Calculated properties

Q: What does r2SCAN+rVV10 give for a surface F atom (bonded to Zr of the adsorbate; 0.1 Å above the adsorbate-free surface's top heavy atom) beside reacted ZrCl4 (split into Cl3FZr (with F from the slab, on F) and Cl (on Si)) on fluorine-passivated Si(111) surface with one F per outermost Si atom (coverage 0.87 per nm²) (remark: an idealized termination; other products may be lower)?
A: The d(F–Zr_ads) is 1.95 Å.